At the DFT (r2SCAN) level, Ti₂FeIr₂CuGa₂ (space group P-4m2) shows a shear modulus of elasticity of 62.1 GPa, a modulus of elasticity of 168 GPa, a Poisson's ratio of 0.35, a ρ of 11.1 g cm⁻³, a bulk modulus of 189 GPa and a universal anisotropy index A^U of 2.9.
At the DFT (r2SCAN) level, Ca₇Mg₆Si₁₄ (space group P6/mmm) shows a shear modulus of elasticity of 40.7 GPa, a modulus of elasticity of 98.1 GPa, a Poisson's ratio of 0.21, a ρ of 2.24 g cm⁻³, a bulk modulus of 53.6 GPa and a universal anisotropy index A^U of 0.17.